Calculated properties

r2SCAN predicts that Sc-substituted polar orthorhombic Hf0.5Zr0.5O2 with Sc on 18.8% of cation sites and 4.69% of the O sites vacant to compensate it (zero stress, single Hf13Zr13Sc6O61 SQS, single domain, axis 1 ∥ long axis, axis 3 ∥ P (fluorite reference)) (remark: not checked against measurements; the polar phase is strongly distorted; a more distorted form of the stress-free polar phase is lower; functionals disagree widely) has an e33 of 0.43 C/m².
HSE06 on r²SCAN geometries gives an In atom (bonded to 6 O at 2.14 to 2.41 Å) in In2O3 in the amorphous state (defect-free, melt-quenched sample 4) (remark: such values missed their lab check, which had only other elements; a learned potential made the glass) a ¹¹⁵In C_Q of -162 MHz.
transition-state theory on CCSD(T)//PBE0-D3(BJ) predicts that the gas-phase reaction P(OMe)3 → PH(OMe)2 + HCHO (remark: not checked against measurements) has a common logarithm of the unimolecular rate coefficient in the high-pressure limit (s⁻¹), 200 °C of -18.4, a common logarithm of the unimolecular rate coefficient in the high-pressure limit (s⁻¹), 300 °C of -12.9 and a common logarithm of the unimolecular rate coefficient in the high-pressure limit (s⁻¹), 400 °C of -9.0.
DD-r²SCAN gives Y on Ge's site in diamond-cubic Ge (space group Fd-3m) (net spin 0 μB at charge +1 and 1 μB at charge 0) (remark: it has rearranged away from the named sites; one charge is never the lowest (negative U); such barriers missed their lab check, and real ones can be far lower) an Eb,p (classical, CC diagram, q = 0 before capture) of 0.00 eV and a nonradiative hole capture barrier in the Marcus approximation, charge state 0 before capture of 0.00 eV.
r²SCAN+rVV10//rev-vdW-DF2 predicts that the reaction Ir(MeCp)(chd)* → Ir(cyclo[CH2CHCHCHCHCH])(MeCp)* + H* on Ir(211) (chd: 1,3-cyclohexadiene) (remark: this method puts whole depositions too far uphill; a pose with a barely broken bond is lower) has a reaction energy E_rxn, non-interacting separate adsorbates of -1.43 eV.
rev-vdW-DF2 gives an adatom of H on free-standing monolayer PdSe2 (pentagonal) (remark: not checked against measurements) a ΔHf(q = 0) vs H2 gas of 1.00 eV.
HSE06-D3(BJ)//r²SCAN+rVV10 gives the etch step (*Si)2(*SiCl)SiCl + MeOH(g) → (*Si)2(*SiCl)Si(OCH3) + HCl(g) (MeOH replacing Cl) on Si(100)-(2×1):Cl with one Cl per dimer atom (1.18 nm² supercell) (remark: not checked against measurements) an energy change on adsorption of the intact reactant (negative if bound) of -0.18 eV, a reaction energy ΔEr (free reactants → free products) of 0.14 eV, a reaction energy ΔEr (free reactants to adsorbed products, desorption excluded) of 0.14 eV and an E_des of the gaseous product of 0.00 eV.
rev-vdW-DF2 predicts that the reaction HI* + F* → HF* + I* on Ru(0001) precovered with 11.8 O per nm² (1.02 nm² surface supercell) (remark: this method missed its lab check on clean surfaces' barriers; the barrier may be too low, as DFT didn't follow the whole path; DFT didn't follow the whole path) has an activation energy relative to the separately adsorbed reactants of 0.63 eV and an activation energy of the reverse reaction from the separately adsorbed products of 1.86 eV.